DFT results

PBEsol ΔSCF on HSE06 geometries predicts that a Si atom (bonded to 1 H at 1.47 Å, 2 O at 1.65 to 1.67 Å and 1 N at 1.78 Å; bonded to the added H; 2.5 Å into the amorphous Si4O5N2 from the interface) at an O vacancy with added H (charge -1; 2.1 Å into the amorphous Si4O5N2 from the interface) in a stack of Si4O5N2 film on the Si(001) substrate (remark: atoms' shifts narrowly missed their lab check; one small model of the interface; the frozen core made Si's shifts 12% too large in test molecules) has a Si 2p core-level shift relative to the same atom in the defect-free structure of -0.83 eV, a contribution of initial-state effects to the silicon 2p XPS shift compared with the same atom without the defect of -0.72 eV and a final-state (screening) contribution to the Si 2p binding energy shift relative to the same atom in the defect-free structure of -0.11 eV.

r2SCAN ΔSCF on HSE06 geometries predicts that a Si atom (bonded to 3 N at 1.71 to 1.75 Å; 1.8 Å from the defect's centre; 1.6 Å into the amorphous Si3N4 from the interface at the metal face (0001) of Al0.25Ga0.75N) at an N vacancy (charge +1; 1.2 Å into the amorphous Si3N4 from the interface at the metal face (0001) of Al0.25Ga0.75N) in a stack of polar-oriented Al0.25Ga0.75N with Si3N4 overlayers (remark: atoms' shifts narrowly missed their lab check; one small model of the interface; the frozen core made Si's shifts 12% too large in test molecules) has a Si 2p core-level shift relative to the same atom in the defect-free structure of 0.46 eV.

PBEsol ΔSCF on HSE06 geometries predicts that a Si atom (bonded to 3 Si at 2.35 to 2.51 Å; 2.0 Å from the defect's centre; 6.2 Å into the Si from the interface) at a Si vacancy (charge 0; 7.7 Å into the Si from the interface) in a stack of SiO2 on Si(001) under 1.5% biaxial compression (remark: atoms' shifts narrowly missed their lab check; one small model of the interface; the frozen core made Si's shifts 12% too large in test molecules) has a Si 2p core-level shift relative to the same atom in the defect-free structure of 0.08 eV, a contribution of initial-state effects to the silicon 2p XPS shift compared with the same atom without the defect of 0.48 eV and a final-state (screening) contribution to the Si 2p binding energy shift relative to the same atom in the defect-free structure of -0.40 eV.

HSE06 ΔSCF predicts that a Si atom (bonded to 3 O at 1.63 to 1.66 Å and 1 Si at 2.56 Å; 1.4 Å from the defect's centre; 3.2 Å into the amorphous SiO2 from the interface) at an O vacancy (charge 0; 2.2 Å into the amorphous SiO2 from the interface) in a stack of SiO2 on Si0.5Ge0.5(001) strained to Si (remark: atoms' shifts narrowly missed their lab check; one small model of the interface; the alloy is an ordered stand-in; the frozen core made Si's shifts 12% too large in test molecules) has a Si 2p core-level shift relative to the same atom in the defect-free structure of -0.76 eV.

HSE06 ΔSCF gives a Si atom (bonded to 3 Si at 2.36 to 2.60 Å and 1 Ge at 2.41 Å; 2.1 Å from the defect's centre; 0.5 Å into the Si from the interface) at a Ge vacancy (charge -2; 0.7 Å into the Si0.5Ge0.5 from the interface) in a stack of pseudomorphic Si0.5Ge0.5 on Si(001) (remark: atoms' shifts narrowly missed their lab check; one small model of the interface; the frozen core made Si's shifts 12% too large in test molecules) a Si 2p core-level shift relative to the same atom in the defect-free structure of -0.78 eV.

PBEsol ΔSCF on HSE06 geometries gives a Si atom (bonded to 1 H at 1.78 Å and 4 C at 1.89 to 1.95 Å; bonded to the added H; 6.8 Å into the 4H-SiC from the interface) at interstitial H (charge -1; 6.8 Å into the 4H-SiC from the interface) in a stack of SiO2/4H-SiC(11-20) system with nitrogen incorporation (remark: atoms' shifts narrowly missed their lab check; one small model of the interface; the frozen core made Si's shifts 12% too large in test molecules) a ΔBE(Si 2p) vs. the interior average of defect-free 4H-SiC of -0.50 eV, a Si 2p ΔBE (initial-state part, ref. mean BE inside 4H-SiC without the defect) of -0.44 eV and a final-state (FS) part of the silicon 2p photoemission line shift from the interior average of the 4H-SiC in the absence of the defect of -0.06 eV.

PBEsol ΔSCF on HSE06 geometries gives a Si atom (bonded to 4 O at 1.60 to 1.64 Å; 7.7 Å from the defect's centre; 4.8 Å into the amorphous SiO2 from the other interface) at interstitial H (charge +1; 1.3 Å into the amorphous SiO2 from the interface) in a stack of HfO2 (monoclinic, (001) orientation) on SiO2 (amorphous) (remark: atoms' shifts narrowly missed their lab check; one small model of the interface; the frozen core made Si's shifts 12% too large in test molecules) a Si 2p core-level shift with respect to the mean binding energy in the interior of a-SiO2 without the defect of -0.09 eV, an initial-state term of the Si 2p XPS chemical shift, measured from the mean peak position within the amorphous SiO2 layer of the model without the defect of -0.04 eV and a core-hole relaxation contribution to the Si 2p chemical shift vs. the defect-free a-SiO2 interior average of -0.05 eV.

PBEsol ΔSCF on HSE06 geometries gives a Si atom (bonded to 3 O at 1.62 to 1.64 Å and 1 Si at 2.41 Å; 1.3 Å from the defect's centre; 2.6 Å into the amorphous SiO2 from the interface) at an O vacancy (charge 0; 3.4 Å into the amorphous SiO2 from the interface) in a stack of SiO2/Si0.75Ge0.25(110) strained to Si (remark: atoms' shifts narrowly missed their lab check; one small model of the interface; the frozen core made Si's shifts 12% too large in test molecules) a Si 2p core-level shift relative to the same atom in the defect-free structure of -0.50 eV, a contribution of initial-state effects to the silicon 2p XPS shift compared with the same atom without the defect of -0.10 eV and a final-state (screening) contribution to the Si 2p binding energy shift relative to the same atom in the defect-free structure of -0.40 eV.

PBEsol ΔSCF on HSE06 geometries gives a Si atom (bonded to 1 O at 1.70 Å and 2 Si at 2.41 to 2.43 Å; 3.9 Å from the defect's centre; 0.3 Å into the Si from the interface) at an O vacancy with added H (charge +1; 1.7 Å into the amorphous HfO2 from the interface) in a stack of HfO2 film on the Si(001) substrate (remark: atoms' shifts narrowly missed their lab check; one small model of the interface; atoms move off their sites; the passivant doesn't stay bonded at the defect; the frozen core made Si's shifts 12% too large in test molecules) a Si 2p core-level shift relative to the same atom in the defect-free structure of -0.54 eV, a contribution of initial-state effects to the silicon 2p XPS shift compared with the same atom without the defect of -0.08 eV and a final-state (screening) contribution to the Si 2p binding energy shift relative to the same atom in the defect-free structure of -0.46 eV.

r2SCAN ΔSCF on HSE06 geometries predicts that a Si atom (bonded to 4 O at 1.56 to 1.87 Å; 1.6 Å from the defect's centre; 4.6 Å into the amorphous SiO2 from the interface) at an O vacancy (charge +2; 5.7 Å into the amorphous SiO2 from the interface) in a stack of orthorhombic-phase (100) Hf0.5Zr0.5O2 on top of a-SiO2 (remark: atoms' shifts narrowly missed their lab check; one small model of the interface; the alloy is an ordered stand-in; includes a wider rearrangement of the stack; the frozen core made Si's shifts 12% too large in test molecules) has a Si 2p core-level shift with respect to the mean binding energy in the interior of a-SiO2 without the defect of 1.66 eV.

HSE06 ΔSCF on r2SCAN geometries predicts that a complex of Ge incorporated on the Si sublattice and B incorporated on the C sublattice (GeSi–BC) in 4H-SiC (4H polytype, charge -1, on the C site with 4 Si at 1.89 Å and the Si site with 4 C at 1.89 to 1.90 Å, atom: Si with 1 B at 1.90 Å and 3 C at 1.90 to 1.91 Å, 1.9 Å from the defect) (remark: such values missed their lab check; the frozen core may make Si's shifts 10 to 20% too large) has a silicon 2p core-electron binding energy minus its value at the same site in the defect-free lattice of -1.19 eV and a Si 2p core-level shift with respect to the site-averaged pristine bulk value of -1.17 eV.

PBEsol ΔSCF on r2SCAN geometries gives a complex of a Ni interstitial defect and In on a lattice site (Ni_i–In_Si) in diamond cubic Si [Fd-3m] (charge -1, atom: Si with 3 Si at 2.32 to 2.33 Å and 1 In at 2.53 Å, 2.5 Å from the defect) (remark: such values missed their lab check; one k-point can split like atoms by about 0.3 eV; the frozen core may make Si's shifts 10 to 20% too large) a Si 2p binding energy shift with respect to the pristine bulk of -0.76 eV.

HSE06 ΔSCF predicts that a Si atom (bonded to 3 O at 1.69 to 1.78 Å and 1 Zr at 3.26 Å; 1.3 Å from the defect's centre; 0.7 Å into the amorphous SiO2 from the SiO2/Hf0.5Zr0.5O2 interface nearest the channel's lower face) at an O vacancy (charge 0; 0.1 Å into the amorphous Hf0.5Zr0.5O2 from the SiO2/Hf0.5Zr0.5O2 interface nearest the channel's lower face) in a stack of (001) silicon with Hf0.5Zr0.5O2 over an interlayer of SiO2 (remark: atoms' shifts narrowly missed their lab check; one small model of the interface; the frozen core made Si's shifts 12% too large in test molecules; includes this model's interface dipole) has a Si 2p XPS chemical shift from the mean binding energy inside the defect-free silicon of 2.70 eV.